Q: What does r²SCAN give for a regular Si atom (as a self-trapping site) near the interface of SiO2 on Si3N4 (5.4 Å into the amorphous Si3N4 from interface 1, at a site bonded to 4 N, Fermi level at the VBM of amorphous Si3N4) (remark: one site in one model; the carrier is trapped on other atoms nearby; not converged with the cell's size; not checked against measurements)?
A: The E_f(q = -2) relative to the neutral as-built site is 5.99 eV.

Q: What does HSE give for a regular Hf atom (as a self-trapping site) near the interface of amorphous HfO2 on amorphous In3GaZn2O8 (4.0 Å into the amorphous HfO2 from interface 2, at a site bonded to 5 O, Fermi level at the VBM of amorphous In3GaZn2O8) (remark: one site in one model; not checked against measurements)?
A: The E_f(q = 0) relative to the neutral as-built site is 0.00 eV.

Task: estimate the HISS result for a regular Si-Si bond near the SiO2/relaxed Si0.75Ge0.25(001) interface (0.5 Å into the Si0.75Ge0.25 from interface 1, at a site bonded to 1 Ge + 1 O + 2 Si, Fermi level at the VBM of Si0.75Ge0.25) (remark: one site in one model; not checked against measurements).
Answer: E_f(q = 0) relative to the neutral as-built site 0.00 eV